compound; symmetry; system; functional; remark; result
freestanding (001)-oriented monoclinic HfO2 (P21/c) thin film with a thickness of 6 cation layers; -; 1 NH3(ads) per side per cell, cell area 26 Å²; PBEsol on r2SCAN+rVV10 geometries; not checked against measurements; "specific surface energy (mean of both faces, relative to the crystal and free NH3 at 0 K) 0.76 J/m^2; E − E_ref (ref.: bulk monoclinic P21/c with isolated NH3 at 0 K) 208.8 meV per cation; [E(slab + n NH3) − E(bare slab) − n E(NH3)]/n -1.543 eV"
the reactant complex of the gas-phase protolysis WH2Cp2 + HI → WHCp2I + H2; -; singlet; ωB97M-V//ωB97X-D3(BJ); not checked against measurements; ΔH_298 with respect to the isolated reactants -28.4 kJ mol⁻¹
non-crystalline In-Ga oxide of metal composition In:Ga = 1:1; -; "hydroxyl's O at interstitial H (charge -1; with two electrons trapped on metals)"; r2SCAN meta-GGA; "such values missed their lab check; a learned potential made the glass; some sites may ionize in a larger cell; some sites aren't minima in HSE06; most sites include a lasting rearrangement of the glass; most sites are probably less stable than at charge +1"; "mean abs(C_Q) of ¹⁷O over 16 sites 5.09 MHz; smallest absolute ¹⁷O NQCC (C_Q) of 16 oxygen sites 3.44 MHz; greatest magnitude of C_Q = e²qQ/h for ¹⁷O among 16 sites 6.90 MHz; standard deviation (1σ) of the magnitude of the ¹⁷O quadrupolar coupling constant C_Q over 16 sites 0.91 MHz; mean abs(C_Q) of ¹⁷O bonded to 2 In and 1 Ga (3 sites) 4.47 MHz; size of the quadrupole coupling C_Q of ¹⁷O (mean over the 4 sites where it's bonded to 3 In) 5.45 MHz"
amorphous oxide with a metal composition of In:Ga:Zn = 1:1:4; -; "O atom (bonded to 2 In and 1 Ga; 3.20 Å from the defect) at an O vacancy (charge 0; the missing O was bonded to 2 In and 2 Zn; nearest metals In at 1.8 Å, In at 2.2 Å, Zn at 2.4 Å, Zn at 3.0 Å and Zn at 3.4 Å)"; LAK on r2SCAN geometries; "such values missed their lab check; a learned potential made the glass; it may ionize in a larger cell"; nuclear quadrupole coupling constant C_Q of ¹⁷O 4.18 MHz
non-crystalline In-Zn oxide of metal composition In:Zn = 1:3; -; "In atom (bonded to 5 O; 3.78 Å from the defect) at an O vacancy holding one H (charge +1; as H on metal; the missing O was bonded to 2 In and 2 Zn; nearest metals In at 2.1 Å, Zn at 2.2 Å, In at 2.5 Å, Zn at 2.7 Å and Zn at 2.7 Å)"; r2SCAN meta-GGA; "not checked against measurements; a learned potential made the glass; without the cell's charged background, about 0.2 eV higher per unit of positive charge; with the core hole its sign may differ"; "initial-state In 1s core-level binding energy shift relative to the In average in the defect-free film 0.22 eV; initial-state In 1s core-level shift (CLS) from the same atom's binding energy in the pristine structure 0.02 eV"
YPd2Si; Pnma; crystal structure from r²SCAN, lattice constants ordered c < b < a; PBEsol + Boltzmann transport with a constant mean free path; "the same calculation in r2SCAN missed its lab check; so anisotropic that a polycrystal's value can lie far from the mean"; "ordinary R_H at 295 K (H ∥ a, low-field limit, negative if electron-like) -2.91 ×10⁻¹⁰ m³/C; weak-field ordinary Hall coefficient at 295 K with the magnetic field along the b axis 1.24 ×10⁻¹⁰ m³/C; ordinary Hall resistivity per unit field ρ_H/B at 295 K for weak B along c (negative for electron-like conduction) -7.72 ×10⁻¹⁰ m³/C; low-field ordinary Hall constant at 295 K, averaged over field directions (positive if hole-like) -3.13 ×10⁻¹⁰ m³/C"
gas-phase reaction Ni(EtCp)2 + H2O → Ni(EtCp)(OH) + EtCpH; -; -; ωB97M(2)//PBE0-D3(BJ); not checked against measurements; reaction enthalpy at 298 K 125.9 kJ mol⁻¹
RhAl; Pm-3m; jump of one matrix aluminum atom into an adjacent vacant aluminum site, 2.98 Å hop along (1, 0, 0) in fractional coordinates; RPBE + a wind-force scattering model; "the same calculation in r2SCAN missed its lab check; the calculated sign isn't robust; its sign is often wrong in transition metals"; electron-wind coefficient K = Z*_wind ρ for current along the jump (negative for a push along the electron flow) -4 μΩ cm